{"compound": "intermetallic MnFe3Al6", "space_group": "Amm2, no. 38", "method": "AM05", "remark": "doubtful: it includes the strain energy of another functional's geometry", "enthalpy of mixing ΔH_mix from the I4/mmm end members Fe2Al3 and Mn2Al3 [meV per atom]": 7.147}
{"compound": "Mn3FeAl6", "space_group": "Amm2", "method": "PBEsol", "enthalpy of mixing ΔH_mix from the I4/mmm end members Fe2Al3 and Mn2Al3 [meV per atom]": 6.688, "Poisson's ratio (Voigt–Reuss–Hill average)": 0.290, "longitudinal wave velocity of the polycrystalline aggregate [km s⁻¹]": 7.056, "polycrystalline transverse sound velocity [km s⁻¹]": 3.837, "Debye temperature ΘD from the average sound velocity [K]": 547.8}